Calculated properties

Crystal & Space group & Case & Functional & Result \\
\hline
ordered Ga$_{0.2}$Al$_{0.8}$P$_{0.4}$As$_{0.6}$ & I-4m2 & +1.5% strain along [110], no Poisson relaxation & DFT-r2SCAN & static dielectric constant 10.5 \\
W$_3$Fe$_5$ & P4/mmm & at 3 GPa & MACE-MPA-0 (machine-learned potential) & lowest optical phonon at the zone centre (negative if imaginary) 67.09 cm⁻¹ \\